DFT results

wurtzite ZnO [P6_3mc], Mg_Zn–Li_Zn pair, charge 0, spin 1/2, about Cs symmetry, nucleus: Zn with 4 O at 1.93 to 2.02 Å, 2.02 Å from the atom with the most spin; PBEsol on HSE06 geometries (remark: another electronic state than HSE06's); quadrupole coupling eQVzz/h of ⁶⁷Zn 7.86 MHz; net spin on the atom (in its Voronoi cell) 0.015 electrons